Simulation summary

| Formula | Case | Method | Remark | Result |
|---|---|---|---|---|
| an isolated pair of neutral He and Ru atoms | lowest electronic state found, relative to the separate atoms | scalar-relativistic CCSD(T) | not checked against measurements | two-body interaction energy at 1.4 Å separation 2.381 eV; two-body interaction energy at 1.5 Å separation 1.686 eV; two-body interaction energy at 1.6 Å separation 1.317 eV; two-body interaction energy at 1.8 Å separation 0.763 eV; two-body interaction energy at 2 Å separation 0.483 eV; two-body interaction energy at 2.2 Å separation 0.304 eV |
| an isolated pair of neutral H and Si atoms | lowest electronic state found, relative to the separate atoms | scalar-relativistic r2SCAN | not checked against measurements | two-body interaction energy at 0.6 Å separation 34.90 eV; two-body interaction energy at 0.7 Å separation 20.71 eV; two-body interaction energy at 0.8 Å separation 11.53 eV; two-body interaction energy at 0.9 Å separation 5.651 eV; two-body interaction energy at 1 Å separation 1.925 eV; two-body interaction energy at 1.1 Å separation -0.393 eV |
| an isolated pair of neutral Kr and Os atoms | lowest electronic state found, relative to the separate atoms | scalar-relativistic r2SCAN | not checked against measurements; lacks spin-orbit coupling, which matters here | two-body interaction energy at 3 Å separation 0.016 eV; two-body interaction energy at 3.25 Å separation -0.024 eV |
| pair of neutral O and Fe atoms in vacuum | lowest electronic state found, relative to the separate atoms | scalar-relativistic PBE0 | not checked against measurements | two-body interaction energy at 0.9 Å separation 34.86 eV; two-body interaction energy at 1 Å separation 18.91 eV; two-body interaction energy at 1.1 Å separation 9.291 eV; two-body interaction energy at 1.2 Å separation 2.707 eV; two-body interaction energy at 1.3 Å separation -1.106 eV; two-body interaction energy at 1.4 Å separation -3.113 eV |
| pair of neutral Kr and Tc atoms in vacuum | lowest electronic state found, relative to the separate atoms | scalar-relativistic r2SCAN | not checked against measurements | two-body interaction energy at 0.7 Å separation 751.9 eV; two-body interaction energy at 0.8 Å separation 471.5 eV; two-body interaction energy at 0.9 Å separation 301.1 eV |
| an isolated pair of neutral Li and Br atoms | lowest electronic state found, relative to the separate atoms | scalar-relativistic Hartree-Fock | not checked against measurements | two-body interaction energy at 0.1 Å separation 7371.9 eV; two-body interaction energy at 0.125 Å separation 5121.7 eV; two-body interaction energy at 0.15 Å separation 3711.0 eV; two-body interaction energy at 0.2 Å separation 2119.5 eV; two-body interaction energy at 0.25 Å separation 1326.0 eV; two-body interaction energy at 0.3 Å separation 895.3 eV |
| pair of neutral Cl and Zr atoms in vacuum | lowest electronic state found, relative to the separate atoms | scalar-relativistic PBE0 | not checked against measurements | two-body interaction energy at 0.6 Å separation 727.3 eV; two-body interaction energy at 0.7 Å separation 453.6 eV; two-body interaction energy at 0.8 Å separation 292.7 eV; two-body interaction energy at 0.9 Å separation 189.3 eV; two-body interaction energy at 1 Å separation 122.2 eV; two-body interaction energy at 1.1 Å separation 79.32 eV |
| pair of neutral Zn and Nb atoms in vacuum | lowest electronic state found, relative to the separate atoms | scalar-relativistic Hartree-Fock | not checked against measurements | two-body interaction energy at 0.7 Å separation 576.3 eV; two-body interaction energy at 0.8 Å separation 336.2 eV; two-body interaction energy at 0.9 Å separation 207.4 eV; two-body interaction energy at 1 Å separation 133.0 eV; two-body interaction energy at 1.1 Å separation 87.20 eV; two-body interaction energy at 1.2 Å separation 58.12 eV |
| pair of neutral B and Tl atoms in vacuum | lowest electronic state found, relative to the separate atoms | scalar-relativistic LDA | not checked against measurements | two-body interaction energy at 0.2 Å separation 6428.0 eV; two-body interaction energy at 0.25 Å separation 3983.7 eV; two-body interaction energy at 0.3 Å separation 2624.2 eV; two-body interaction energy at 0.35 Å separation 1784.5 eV; two-body interaction energy at 0.4 Å separation 1250.4 eV; two-body interaction energy at 0.45 Å separation 903.4 eV |
| an isolated pair of neutral Cl and Ga atoms | lowest electronic state found, relative to the separate atoms | scalar-relativistic MP2 | not checked against measurements | two-body interaction energy at 0.5 Å separation 1030.0 eV; two-body interaction energy at 0.6 Å separation 562.0 eV; two-body interaction energy at 0.7 Å separation 315.7 eV; two-body interaction energy at 0.8 Å separation 189.1 eV; two-body interaction energy at 0.9 Å separation 119.4 eV; two-body interaction energy at 1 Å separation 77.35 eV |
| pair of neutral Ti and As atoms in vacuum | lowest electronic state found, relative to the separate atoms | scalar-relativistic PBE0 | not checked against measurements | two-body interaction energy at 1.2 Å separation 43.74 eV; two-body interaction energy at 1.3 Å separation 28.00 eV; two-body interaction energy at 1.4 Å separation 17.44 eV; two-body interaction energy at 1.5 Å separation 10.53 eV; two-body interaction energy at 1.6 Å separation 5.873 eV; two-body interaction energy at 1.8 Å separation 0.346 eV |
| pair of neutral Be and Ba atoms in vacuum | lowest electronic state found, relative to the separate atoms | scalar-relativistic CCSD(T) | not checked against measurements | two-body interaction energy at 1 Å separation 60.68 eV; two-body interaction energy at 1.1 Å separation 42.41 eV; two-body interaction energy at 1.2 Å separation 29.58 eV; two-body interaction energy at 2.2 Å separation 1.767 eV; two-body interaction energy at 2.4 Å separation 1.229 eV; two-body interaction energy at 2.6 Å separation 0.787 eV |
| pair of neutral Na and Bi atoms in vacuum | lowest electronic state found, relative to the separate atoms | scalar-relativistic ωB97M-V | not checked against measurements | two-body interaction energy at 0.25 Å separation 8712.6 eV; two-body interaction energy at 0.3 Å separation 5612.0 eV; two-body interaction energy at 0.35 Å separation 3797.9 eV; two-body interaction energy at 0.4 Å separation 2665.9 eV; two-body interaction energy at 0.45 Å separation 1914.6 eV; two-body interaction energy at 0.5 Å separation 1398.1 eV |
| pair of neutral H and Ti atoms in vacuum | lowest electronic state found, relative to the separate atoms | scalar-relativistic MP2 | not checked against measurements | two-body interaction energy at 0.25 Å separation 372.7 eV; two-body interaction energy at 0.3 Å separation 256.4 eV; two-body interaction energy at 0.35 Å separation 179.9 eV; two-body interaction energy at 0.4 Å separation 128.2 eV; two-body interaction energy at 0.45 Å separation 92.90 eV; two-body interaction energy at 0.5 Å separation 68.39 eV |
| an isolated pair of neutral O and Lu atoms | lowest electronic state found, relative to the separate atoms | scalar-relativistic PBE0 | not checked against measurements | two-body interaction energy at 0.5 Å separation 831.4 eV; two-body interaction energy at 0.6 Å separation 453.6 eV; two-body interaction energy at 0.7 Å separation 250.5 eV; two-body interaction energy at 0.8 Å separation 139.3 eV; two-body interaction energy at 0.9 Å separation 77.60 eV; two-body interaction energy at 1 Å separation 43.04 eV |
| pair of neutral Y and Hg atoms in vacuum | lowest electronic state found, relative to the separate atoms | scalar-relativistic Hartree-Fock | not checked against measurements | two-body interaction energy at 0.8 Å separation 700.8 eV; two-body interaction energy at 0.9 Å separation 429.1 eV; two-body interaction energy at 1 Å separation 268.9 eV; two-body interaction energy at 1.1 Å separation 173.1 eV; two-body interaction energy at 1.2 Å separation 114.1 eV; two-body interaction energy at 1.3 Å separation 76.70 eV |
| pair of neutral F and Sc atoms in vacuum | lowest electronic state found, relative to the separate atoms | scalar-relativistic CCSD(T) | not checked against measurements | two-body interaction energy at 0.125 Å separation 9527.2 eV; two-body interaction energy at 0.15 Å separation 6979.6 eV; two-body interaction energy at 0.2 Å separation 4046.7 eV; two-body interaction energy at 0.25 Å separation 2524.3 eV; two-body interaction energy at 0.3 Å separation 1679.0 eV; two-body interaction energy at 0.35 Å separation 1181.0 eV |
| pair of neutral K and Sc atoms in vacuum | lowest electronic state found, relative to the separate atoms | scalar-relativistic r2SCAN | not checked against measurements | two-body interaction energy at 0.5 Å separation 876.6 eV; two-body interaction energy at 0.6 Å separation 529.9 eV; two-body interaction energy at 0.7 Å separation 331.6 eV; two-body interaction energy at 0.8 Å separation 204.3 eV; two-body interaction energy at 0.9 Å separation 129.2 eV; two-body interaction energy at 1 Å separation 87.70 eV |
| pair of neutral Ru and Re atoms in vacuum | lowest electronic state found, relative to the separate atoms | scalar-relativistic PBE0 | not checked against measurements; lacks spin-orbit coupling, which matters here | two-body interaction energy at 1.1 Å separation 135.3 eV; two-body interaction energy at 1.2 Å separation 79.72 eV; two-body interaction energy at 1.3 Å separation 45.79 eV; two-body interaction energy at 1.4 Å separation 25.13 eV; two-body interaction energy at 1.5 Å separation 12.73 eV; two-body interaction energy at 1.6 Å separation 5.471 eV |
| pair of neutral Ar and Cu atoms in vacuum | lowest electronic state found, relative to the separate atoms | scalar-relativistic r2SCAN | not checked against measurements | two-body interaction energy at 1.8 Å separation 1.671 eV; two-body interaction energy at 2 Å separation 0.638 eV; two-body interaction energy at 2.2 Å separation 0.256 eV; two-body interaction energy at 2.4 Å separation 0.110 eV; two-body interaction energy at 2.6 Å separation 0.048 eV; two-body interaction energy at 2.8 Å separation 0.017 eV |
| an isolated pair of neutral P and Pt atoms | lowest electronic state found, relative to the separate atoms | scalar-relativistic MP2 | not checked against measurements; lacks spin-orbit coupling, which matters here | two-body interaction energy at 1 Å separation 124.0 eV; two-body interaction energy at 1.1 Å separation 75.34 eV; two-body interaction energy at 1.2 Å separation 44.93 eV; two-body interaction energy at 1.3 Å separation 25.77 eV; two-body interaction energy at 1.4 Å separation 13.63 eV; two-body interaction energy at 1.5 Å separation 5.920 eV |
| an isolated pair of neutral Zn and In atoms | lowest electronic state found, relative to the separate atoms | scalar-relativistic r2SCAN | not checked against measurements | two-body interaction energy at 2.2 Å separation 0.438 eV; two-body interaction energy at 2.4 Å separation -0.166 eV; two-body interaction energy at 2.6 Å separation -0.382 eV |
| pair of neutral S and Re atoms in vacuum | lowest electronic state found, relative to the separate atoms | scalar-relativistic ωB97M-V | not checked against measurements; lacks spin-orbit coupling, which matters here | two-body interaction energy at 1.6 Å separation 3.502 eV; two-body interaction energy at 1.8 Å separation -1.754 eV; two-body interaction energy at 2 Å separation -3.243 eV |
| pair of neutral Lu and Hf atoms in vacuum | lowest electronic state found, relative to the separate atoms | scalar-relativistic PBE0 | not checked against measurements | two-body interaction energy at 0.9 Å separation 427.9 eV; two-body interaction energy at 1 Å separation 254.0 eV |
| an isolated pair of neutral Zr and Os atoms | lowest electronic state found, relative to the separate atoms | scalar-relativistic Hartree-Fock | not checked against measurements; lacks spin-orbit coupling, which matters here | two-body interaction energy at 1.1 Å separation 137.6 eV; two-body interaction energy at 1.2 Å separation 83.16 eV; two-body interaction energy at 1.3 Å separation 49.73 eV; two-body interaction energy at 1.4 Å separation 29.10 eV; two-body interaction energy at 1.5 Å separation 16.54 eV; two-body interaction energy at 1.6 Å separation 9.155 eV |
| pair of neutral Mg and Ni atoms in vacuum | lowest electronic state found, relative to the separate atoms | scalar-relativistic LDA | not checked against measurements | two-body interaction energy at 0.45 Å separation 896.9 eV; two-body interaction energy at 0.5 Å separation 657.3 eV; two-body interaction energy at 0.6 Å separation 376.0 eV; two-body interaction energy at 0.7 Å separation 227.8 eV; two-body interaction energy at 0.8 Å separation 138.3 eV; two-body interaction energy at 0.9 Å separation 82.46 eV |
| pair of neutral Hf and Ir atoms in vacuum | lowest electronic state found, relative to the separate atoms | scalar-relativistic PBE0 | not checked against measurements | two-body interaction energy at 0.45 Å separation 7328.5 eV; two-body interaction energy at 0.5 Å separation 5150.2 eV; two-body interaction energy at 0.6 Å separation 2600.5 eV; two-body interaction energy at 0.7 Å separation 1404.4 eV; two-body interaction energy at 0.8 Å separation 792.8 eV; two-body interaction energy at 0.9 Å separation 458.9 eV |
| pair of neutral Sb and Bi atoms in vacuum | lowest electronic state found, relative to the separate atoms | scalar-relativistic ωB97M-V | not checked against measurements; lacks spin-orbit coupling, which matters here | two-body interaction energy at 1.2 Å separation 155.9 eV; two-body interaction energy at 1.3 Å separation 101.9 eV; two-body interaction energy at 1.4 Å separation 67.17 eV; two-body interaction energy at 1.5 Å separation 44.28 eV; two-body interaction energy at 1.6 Å separation 28.90 eV; two-body interaction energy at 1.8 Å separation 11.19 eV |
| pair of neutral O and Si atoms in vacuum | lowest electronic state found, relative to the separate atoms | scalar-relativistic PBE0 | not checked against measurements | two-body interaction energy at 0.1 Å separation 8484.9 eV; two-body interaction energy at 0.125 Å separation 5959.2 eV; two-body interaction energy at 0.15 Å separation 4408.0 eV; two-body interaction energy at 0.2 Å separation 2663.7 eV; two-body interaction energy at 0.25 Å separation 1720.3 eV; two-body interaction energy at 0.3 Å separation 1147.3 eV |
| pair of neutral Y and Ba atoms in vacuum | lowest electronic state found, relative to the separate atoms | scalar-relativistic CCSD(T) | not checked against measurements | two-body interaction energy at 0.8 Å separation 638.1 eV; two-body interaction energy at 0.9 Å separation 414.5 eV; two-body interaction energy at 1 Å separation 279.9 eV; two-body interaction energy at 1.1 Å separation 193.4 eV; two-body interaction energy at 1.2 Å separation 134.6 eV; two-body interaction energy at 1.3 Å separation 94.49 eV |
| pair of neutral Fe and Ge atoms in vacuum | lowest electronic state found, relative to the separate atoms | scalar-relativistic Hartree-Fock | not checked against measurements | two-body interaction energy at 1.2 Å separation 42.41 eV; two-body interaction energy at 1.3 Å separation 27.64 eV; two-body interaction energy at 1.4 Å separation 18.40 eV; two-body interaction energy at 1.5 Å separation 12.47 eV; two-body interaction energy at 1.6 Å separation 8.267 eV; two-body interaction energy at 1.8 Å separation 3.171 eV |
| an isolated pair of neutral In and Tl atoms | lowest electronic state found, relative to the separate atoms | scalar-relativistic MP2 | not checked against measurements; lacks spin-orbit coupling, which matters here | two-body interaction energy at 1.2 Å separation 144.7 eV; two-body interaction energy at 1.3 Å separation 93.65 eV; two-body interaction energy at 1.4 Å separation 60.45 eV; two-body interaction energy at 1.5 Å separation 39.03 eV; two-body interaction energy at 1.6 Å separation 25.14 eV; two-body interaction energy at 1.8 Å separation 10.14 eV |